HISS run on alpha-quartz SiO2 in P3221, #154, Na interstitial (Na_i), net spin 0 μB at charge +1 and 1 μB at charge 0 (remark: one charge is never the lowest (negative U); such values missed their lab check) finished: Franck–Condon energy EFC in final charge state +1, from the ground-state geometry of initial charge state 0 = 3.59 eV
HSE06 hybrid DFT run on 4H-SiC in P63mc, Cu on Si's site, on the hexagonal site of Si, net spin 1 μB at charge -2 and 0 μB at charge -3 (remark: such values missed their lab check) finished: Franck–Condon energy EFC in final charge state -2, from the ground-state geometry of initial charge state -3 = 0.26 eV, HR factor, q = -2, starting at the q = -3 geometry = 3.1, ħΩ (charge -2, -2/-3 configuration coordinate) = 71 meV, Franck–Condon energy EFC in final charge state -3, from the ground-state geometry of initial charge state -2 = 0.26 eV, HR factor, q = -3, starting at the q = -2 geometry = 3.1, ħΩ (charge -3, -2/-3 configuration coordinate) = 73 meV
DD-r2SCAN run on monoclinic HfO2 in P21/c, #14, vacancy-F pair (VO–FO), on the O site with 4 Hf neighbours at a mean 2.20 Å and the O site with 3 Hf neighbours at a mean 2.08 Å, net spin 1 μB at charge 0 and 0 μB at charge -1 (remark: such values missed their lab check) finished: Franck–Condon energy EFC in final charge state 0, from the ground-state geometry of initial charge state -1 = 0.75 eV, HR factor, q = 0, starting at the q = -1 geometry = 20, ħΩ (charge 0, 0/-1 configuration coordinate) = 28 meV, Franck–Condon energy EFC in final charge state -1, from the ground-state geometry of initial charge state 0 = 0.66 eV, HR factor, q = -1, starting at the q = 0 geometry = 17, ħΩ (charge -1, 0/-1 configuration coordinate) = 28 meV
HSE06 hybrid DFT run on monoclinic ZrO2, Co-for-Zr substitution (CoZr), net spin 5 μB at charge 0 and 4 μB at charge -1 (remark: from an extrapolated curve; such values missed their lab check) finished: Franck–Condon energy EFC in final charge state 0, from the ground-state geometry of initial charge state -1 = 1.08 eV, HR factor, q = 0, starting at the q = -1 geometry = 29
r2SCAN meta-GGA run on Si, Sn-Pt pair (SnSi–PtSi), net spin 0 μB at charge +2 and 1 μB at charge +1 (remark: one charge would lose its carrier to a band; such values missed their lab check) finished: Franck–Condon energy EFC in final charge state +2, from the ground-state geometry of initial charge state +1 = 0.09 eV, HR factor, q = +2, starting at the q = +1 geometry = 7.0, ħΩ (charge +2, +2/+1 configuration coordinate) = 13 meV, Franck–Condon energy EFC in final charge state +1, from the ground-state geometry of initial charge state +2 = 0.08 eV, HR factor, q = +1, starting at the q = +2 geometry = 5.8, ħΩ (charge +1, +2/+1 configuration coordinate) = 14 meV
HSE06 hybrid DFT run on beta-Si3N4, Au interstitial (Au_i), net spin 1 μB at charge -2 and 0 μB at charge -3 (remark: one charge is never the lowest (negative U); such values missed their lab check) finished: Franck–Condon energy EFC in final charge state -2, from the ground-state geometry of initial charge state -3 = 1.02 eV, HR factor, q = -2, starting at the q = -3 geometry = 16, ħΩ (charge -2, -2/-3 configuration coordinate) = 57 meV, Franck–Condon energy EFC in final charge state -3, from the ground-state geometry of initial charge state -2 = 1.07 eV, HR factor, q = -3, starting at the q = -2 geometry = 15, ħΩ (charge -3, -2/-3 configuration coordinate) = 65 meV
HISS run on corundum (Al2O3), Ir-for-Al substitution (IrAl), net spin 0 μB at charge 0 and 1 μB at charge -1 (remark: such values missed their lab check) finished: Franck–Condon energy EFC in final charge state 0, from the ground-state geometry of initial charge state -1 = 1.93 eV, HR factor, q = 0, starting at the q = -1 geometry = 27, ħΩ (charge 0, 0/-1 configuration coordinate) = 66 meV, Franck–Condon energy EFC in final charge state -1, from the ground-state geometry of initial charge state 0 = 1.93 eV, HR factor, q = -1, starting at the q = 0 geometry = 30, ħΩ (charge -1, 0/-1 configuration coordinate) = 58 meV
r2SCAN meta-GGA run on zincblende Si0.5Ge0.5 in F-43m, #216, Se-for-Si substitution (SeSi), an ordered alloy, net spin 1 μB at charge +1 and 0 μB at charge 0 (remark: such values missed their lab check) finished: Franck–Condon energy EFC in final charge state +1, from the ground-state geometry of initial charge state 0 = 0.02 eV, HR factor, q = +1, starting at the q = 0 geometry = 0.84, ħΩ (charge +1, +1/0 configuration coordinate) = 27 meV, Franck–Condon energy EFC in final charge state 0, from the ground-state geometry of initial charge state +1 = 0.02 eV, HR factor, q = 0, starting at the q = +1 geometry = 0.83, ħΩ (charge 0, +1/0 configuration coordinate) = 27 meV
HSE06 hybrid DFT run on monoclinic InGaZnO4 in P2/m, #10, H-vacancy pair (H_i–V_Ga), with its cations ordered, net spin 1 μB at charge +1 and 0 μB at charge 0 (remark: one charge is never the lowest (negative U); such values missed their lab check) finished: Franck–Condon energy EFC in final charge state +1, from the ground-state geometry of initial charge state 0 = 1.21 eV, HR factor, q = +1, starting at the q = 0 geometry = 33, ħΩ (charge +1, +1/0 configuration coordinate) = 32 meV, Franck–Condon energy EFC in final charge state 0, from the ground-state geometry of initial charge state +1 = 1.53 eV, HR factor, q = 0, starting at the q = +1 geometry = 41, ħΩ (charge 0, +1/0 configuration coordinate) = 34 meV
HISS run on wurtzite GaN in P63mc, Ge on N's site, net spin 3 μB at charge +2 and 2 μB at charge +1, in a metastable form at charge +1 (remark: such values missed their lab check) finished: Franck–Condon energy EFC in final charge state +2, from the ground-state geometry of initial charge state +1 = 0.58 eV, HR factor, q = +2, starting at the q = +1 geometry = 15, ħΩ (charge +2, +2/+1 configuration coordinate) = 33 meV, Franck–Condon energy EFC in final charge state +1, from the ground-state geometry of initial charge state +2 = 0.65 eV, HR factor, q = +1, starting at the q = +2 geometry = 15, ħΩ (charge +1, +2/+1 configuration coordinate) = 36 meV